Simulation summary

Q: What does PET-OMat-S (machine-learned potential) give for a sheet of InGaSSe (+0.5% biaxial strain in its plane)?
A: The strain energy is 0.370 meV atom⁻¹ and the average in-plane stress (tensile positive) is 0.363 N/m.

Q: What does PET-OMat-S+D3(BJ) (machine-learned potential) give for LiNaCs4Sb2Cl12 (I4/mmm) (uniaxial strain ε = -3% along [001])?
A: The strain energy is 4.588 meV atom⁻¹ and the uniaxial stress (tension positive) is -1.673 GPa.

Q: What does DFT-r2SCAN give for Al3As2Sb (I-4m2) (+2% biaxial strain parallel to (001), zero out-of-plane strain)?
A: The strain energy is 9.221 meV atom⁻¹ and the direction-averaged in-plane stress σ_ip (positive for tension) is 2.837 GPa.

Task: estimate the DFT-PBE result for cubic antiperovskite Na3OCl (+2% biaxial strain parallel to (001), zero out-of-plane strain).
Answer: strain energy 3.621 meV atom⁻¹ and direction-averaged in-plane stress σ_ip (positive for tension) 1.450 GPa